{"compound": "diamond cubic silicon", "system": "H interstitial adjacent to Pt at a substitutional site, charge +1, Cs symmetry, local vibrational mode: the 2nd highest of 2, mainly a stretch of Si-H", "method": "PBEsol at r2SCAN's lattice", "remark": "the structure may be metastable in r2SCAN; may depend on the cell's size and k-points", "harmonic wavenumber ν̃ [1/cm]": 787}